Calculated properties

compound, case, method, remark, "adsorption energy for molecular (undissociated) adsorption, negative if favourable [eV]"
methylated a-SiO₂ (SiOCH model) with 2.8 Si-CH₃ and 1.4 OH per nm², "methoxytrimethylsilane adsorbed, lateral cell area: 1.45 nm²", optB88-vdW//r²SCAN+rVV10, not checked against measurements; one patch of a glass that a learned potential made; the slab may have a lower form, -1.08